First-principles data

LAK on r²SCAN geometries predicts that a Ga atom (neighbours O at 1.83, 1.83 and 1.84 Å; H at 1.67 Å; nearest metal Ga at 2.98 Å; 1.67 Å from the defect) at an O vacancy holding one H (charge +1; as H on metal; the missing O was bonded to 3 Ga; nearest metals Ga at 1.9 Å, Ga at 2.2 Å, Ga at 2.5 Å, Ga at 3.4 Å and Ga at 3.4 Å) in amorphous InGaO_x (In/Ga = 1/5) (remark: such values missed their lab check; a learned potential made the glass; includes a lasting rearrangement of the glass; the sign means little, as η is near 1) has a C_Q(⁷¹Ga) of 12.2 MHz and an asymmetry parameter of the nuclear quadrupole interaction of 0.88.